Q: What does r2SCAN give for NiPtSn8 (C222)?
A: The computed band gap is 0.0 eV.

Q: What does WC give for Y6ScGaN8 (P2/m)?
A: The computed band gap is 0.3 eV.

Task: estimate the HSE06 result for CuCoSnSe4 (Imma) (on the lattice of CuCoSnS4).
Answer: computed band gap 0.7 eV

Q: What does DD-r2SCANH give for C14H12O8S4 (P-1) (-0.5% uniaxial strain along [001])?
A: The computed band gap is 2.8 eV.

Q: What does HISS give for Mg8Ag6AlGa (I4/mmm)?
A: The computed band gap is 0.0 eV.

Q: What does HSE06 give for Ba2GeO2S2 (P2_1/m)?
A: The computed band gap is 4.0 eV.

Q: What does AM05 give for MgCuSTe (P4/mmm) (at 1.5 GPa)?
A: The computed band gap is 0.0 eV.

Task: estimate the HSE06 result for Ti2MnPt2CuIn2 (P-4m2).
Answer: computed band gap 0.0 eV